Formula & Symmetry & Case & Functional & Remark & Result \\
\hline
TaB$_{2}$ & P6/mmm, #191 & $\mathrm{Cl_{i}}$ center, preferred site, Cl with 1 B nearest neighbors, HCl as Cl source and H$_{2}$ as by-product & PBEsol on rescaled r²SCAN geometries & not checked against measurements; the real crystal is probably full of vacancies, unlike this ideal one; the small cell strains the interstitial, raising its energy & energy of solution ΔE$_{sol}$ (ZPE not included) 11.90 eV; energy of dissolution (r2SCAN ZPVE included) 11.94 eV \\
Mo$_{2}$C & Pbcn, #60 & $\mathrm{Sc_{Mo}}$ center & r2SCAN & not checked against measurements & solution energy of Sc relative to bulk Sc and bulk Mo -1.08 eV \\
ZrSi$_{2}$ & Cmcm, #63 & $\mathrm{Ni_{Zr}}$ center & optB86b-vdW on r²SCAN geometries & not checked against measurements & solution energy of Ni relative to bulk Ni and bulk Zr 2.79 eV \\
WN & Pm$\bar{3}$m, #221 & $\mathrm{Pt_{N}}$ center, Δμ$_{i}$ ≤ 0 and vacancy E$_{f}$ ≥ 0 as the only bounds on the rich limits, no limits from other compounds & RPBE on r²SCAN geometries & not checked against measurements & dissolution energy of Pt from bulk Pt (W-rich) 3.18 eV; dissolution energy of Pt from bulk Pt (N-rich) 3.66 eV \\
additional tin atom in an amorphous SiBCN matrix containing 8% hydrogen & - & defect charge +2, E$_{F}$ at mid-gap, mean over cells (lowest-energy site in each) & r²SCAN+rVV10 on r²SCAN geometries & not checked against measurements; the glass is a bond-switching model; the guest binds to a flaw of the glass in some cells; the glass settled further in some cells & E$_{sol}$ (ref. bulk Sn) 1.45 eV; solution energy relative to a free tin atom -1.93 eV \\
NbN & P-6m2 & Ir on N's site, rich limits set by the pure elements or spontaneous vacancies, ignoring other compounds & RPBE on r²SCAN geometries & not checked against measurements & dissolution energy of Ir from bulk Ir (Nb-rich) 6.61 eV; dissolution energy of Ir from bulk Ir (N-rich) 8.52 eV \\
TaN & P$\bar{6}$2m, #189 & $\mathrm{Os_{N}}$ center, Δμ$_{i}$ ≤ 0 and vacancy E$_{f}$ ≥ 0 as the only bounds on the rich limits, no limits from other compounds & RPBE on r²SCAN geometries & not checked against measurements; may not be converged with the cell's size & dissolution energy of Os from bulk Os (Ta-rich) 5.83 eV; dissolution energy of Os from bulk Os (N-rich) 7.80 eV \\
TiSi & Pnma, #62 & $\mathrm{Bi_{Si}}$ center, Δμ$_{i}$ ≤ 0 and vacancy E$_{f}$ ≥ 0 as the only bounds on the rich limits, no limits from other compounds & PBEsol on r²SCAN geometries & not checked against measurements & dissolution energy of Bi from bulk Bi (Ti-rich) 1.61 eV; dissolution energy of Bi from bulk Bi (Si-rich) 3.32 eV \\
glassy Y$_{2}$O$_{3}$ & - & one N2 molecule, lowest-energy site in one cell, centered 1.41 Å from the nearest atom of the pristine glass, shortest contact N–O 2.51 Å & PBE0-D3(BJ) on r²SCAN+rVV10 geometries & not checked against measurements; a learned potential made the glass; bonds of the glass change; counted from a lower form of the glass & binding energy of the dissolved species in the host (free gas as zero, negative if bound) 0.51 eV \\
excess Rh atom in non-crystalline Ge$_{2}$As$_{3}$Se$_{5}$ & - & defect charge +2, E$_{F}$ at mid-gap, mean over cells (lowest-energy site in each) & r2SCAN & not checked against measurements; a learned potential made the glass; the guest binds to a flaw of the glass in some cells; charge or spin leaves the guest in some cells; an electronic state is unsure; the glass settled further in some cells & E$_{sol}$ (ref. bulk Rh) 0.72 eV; solution energy relative to a free rhodium atom -4.68 eV \\
an extra Mo atom in amorphous TiSi2O6 & - & charge 0, mean over cells' lowest sites & HSE06 on r²SCAN geometries & not checked against measurements; a learned potential made the glass; charge or spin leaves the guest in some cells; an electronic state is unsure & solution energy relative to a free molybdenum atom -2.52 eV \\
Hf & P6$_{3}$/mmc, #194 & $\mathrm{Be_{i}}$ center & PBEsol on r²SCAN geometries & not checked against measurements & dissolution energy of Be, referenced to bulk Be 1.82 eV \\
Ta$_{2}$AlC & P6$_{3}$/mmc, #194 & $\mathrm{Os_{Ta}}$ center & RPBE on r²SCAN geometries & not checked against measurements & solution energy of Os relative to bulk Os and bulk Ta 2.01 eV \\
CoSi$_{2}$ & Fm$\bar{3}$m, #225 & $\mathrm{B_{i}}$ center, energetically preferred kick-out site, B on the Co site with the Co atom pushed off-lattice, B coordinated by 8 Si, B$_{2}$H$_{6}$ as B source, H$_{2}$ as by-product & r²SCAN+rVV10 on rescaled r²SCAN geometries & not checked against measurements; the lowest interstitial has a host atom off its site, which may take a high barrier to reach; in the undisturbed crystal it would dissolve less, bind to vacancies much more strongly and perhaps move faster & energy of solution ΔE$_{sol}$ (ZPE not included) 0.72 eV; energy of dissolution (r2SCAN ZPVE included) 0.36 eV \\
WC & P$\bar{6}$m2, #187 & $\mathrm{Os_{C}}$ center, Δμ$_{i}$ ≤ 0 and vacancy E$_{f}$ ≥ 0 as the only bounds on the rich limits, no limits from other compounds & r2SCAN & not checked against measurements & dissolution energy of Os from bulk Os (W-rich) 8.16 eV; dissolution energy of Os from bulk Os (C-rich) 8.62 eV \\
V2AlC & P63/mmc & Zn on Al's site & PBEsol on r²SCAN geometries & not checked against measurements & solution energy of Zn relative to bulk Zn and bulk Al 0.49 eV \\
MoN & Pnma, #62 & $\mathrm{Fe_{Mo}}$ center & r2SCAN & not checked against measurements; the perfect host can distort, which makes this less sure & solution energy of Fe relative to bulk Fe and bulk Mo 1.02 eV \\
IrAl & Pm-3m & substitutional Bi on the Al site & r2SCAN & not checked against measurements; the ideal crystal is unstable in this method & solution energy of Bi relative to bulk Bi and bulk Al 7.02 eV \\
Zr & P63/mmc & Y on Zr's site & RPBE on r²SCAN geometries & not checked against measurements & dissolution energy of Y, referenced to bulk Y 0.28 eV \\
an extra Rh atom in amorphous Al3O3N & - & charge -1, Fermi level at mid-gap, mean over cells' lowest sites & PBEsol on r²SCAN geometries & not checked against measurements; a learned potential made the glass & E$_{sol}$ (ref. bulk Rh) 3.58 eV; solution energy relative to a free rhodium atom -3.09 eV \\
excess Zn atom in non-crystalline La$_{2}$O$_{3}$ & - & in the 0 charge state, mean over the most stable site of each cell & r2SCAN & not checked against measurements; a learned potential made the glass; charge or spin leaves the guest in some cells; the glass settled further in some cells & E$_{sol}$ (ref. bulk Zn) 1.22 eV; solution energy relative to a free zinc atom -0.26 eV \\
HfB$_{2}$ & P6/mmm, #191 & $\mathrm{Sn_{Hf}}$ center, Δμ$_{i}$ ≤ 0 and vacancy E$_{f}$ ≥ 0 as the only bounds on the rich limits, no limits from other compounds & PBEsol on r²SCAN geometries & not checked against measurements; may not be converged with the cell's size & dissolution energy of Sn from bulk Sn (Hf-rich) 7.06 eV; dissolution energy of Sn from bulk Sn (B-rich) 3.83 eV \\
TiSi$_{2}$ & Cmcm, #63 & $\mathrm{Mg_{Si}}$ center, lowest of the nonequivalent sites, elemental-reference or zero-vacancy-energy bounds for the rich limits, equilibrium with other compounds disregarded & optB86b-vdW on r²SCAN geometries & not checked against measurements & dissolution energy of Mg from bulk Mg (Ti-rich) -0.11 eV; dissolution energy of Mg from bulk Mg (Si-rich) 0.74 eV \\
Ni$_{2}$Si & Pnma, #62 & $\mathrm{Ca_{Si}}$ center, Δμ$_{i}$ ≤ 0 and vacancy E$_{f}$ ≥ 0 as the only bounds on the rich limits, no limits from other compounds & RPBE on r²SCAN geometries & not checked against measurements & dissolution energy of Ca from bulk Ca (Ni-rich) 1.09 eV; dissolution energy of Ca from bulk Ca (Si-rich) 2.64 eV \\
excess Co atom in non-crystalline Na$_{2}$Si$_{2}$O$_{5}$ & - & defect charge +1, E$_{F}$ at mid-gap, mean over cells (lowest-energy site in each) & PBEsol on r²SCAN geometries & not checked against measurements; a learned potential made the glass & E$_{sol}$ (ref. bulk Co) 2.24 eV; solution energy relative to a free cobalt atom -3.58 eV \\
Si$_{30}$B$_{8}$O$_{72}$ glass (a borosilicate with cation ratio B:Si = 4:15) & - & one He atom, lowest-energy site in one cell, centered 3.09 Å from the nearest atom of the pristine glass, shortest contact He–O 3.10 Å & r²SCAN+rVV10 & not checked against measurements; the glass is a bond-switching model & binding energy of the dissolved species in the host (free gas as zero, negative if bound) -0.04 eV; ΔZPE of dissolution 0.01 eV \\
excess Ga atom in non-crystalline Y$_{2}$O$_{3}$ & - & defect charge +1, E$_{F}$ at mid-gap, mean over cells (lowest-energy site in each) & r²SCAN+rVV10 on r²SCAN geometries & not checked against measurements; a learned potential made the glass; the glass settled further in some cells & E$_{sol}$ (ref. bulk Ga) -0.08 eV; solution energy relative to a free gallium atom -3.11 eV \\
Ti$_{2}$N & P4$_{2}$/mnm, #136 & $\mathrm{Sb_{Ti}}$ center, Δμ$_{i}$ ≤ 0 and vacancy E$_{f}$ ≥ 0 as the only bounds on the rich limits, no limits from other compounds & PBEsol on r²SCAN geometries & not checked against measurements; may not be converged with the cell's size & dissolution energy of Sb from bulk Sb (Ti-rich) 4.28 eV; dissolution energy of Sb from bulk Sb (N-rich) 2.07 eV \\
an extra Zn atom in amorphous ZrSiO4 & - & charge +2, Fermi level at mid-gap, mean over cells' lowest sites & r²SCAN+rVV10 on r²SCAN geometries & not checked against measurements; a learned potential made the glass & E$_{sol}$ (ref. bulk Zn) -0.93 eV; solution energy relative to a free zinc atom -2.61 eV \\
an extra W atom in hydrogenated amorphous silicon carbonitride (SiCN:H) with 21% H & - & charge +1, Fermi level at mid-gap, mean over cells' lowest sites & DD-PBE0 on r²SCAN geometries & not checked against measurements; the glass is a bond-switching model; the guest binds to a flaw of the glass in some cells; the glass settled further in some cells & solution energy relative to a free tungsten atom -5.79 eV \\
PtAl$_{2}$ & Fm$\bar{3}$m, #225 & $\mathrm{Mg_{Al}}$ center & r2SCAN & not checked against measurements & solution energy of Mg relative to bulk Mg and bulk Al 0.52 eV \\
interstitial Ag atom in amorphous hydrogenated silicon carbonitride, a-SiCN:H, containing 39 at.% H & - & defect charge -1, E$_{F}$ at mid-gap, mean over cells (lowest-energy site in each) & r²SCAN+rVV10 on r²SCAN geometries & not checked against measurements; the glass is a bond-switching model & E$_{sol}$ (ref. bulk Ag) 1.87 eV; solution energy relative to a free silver atom -1.30 eV \\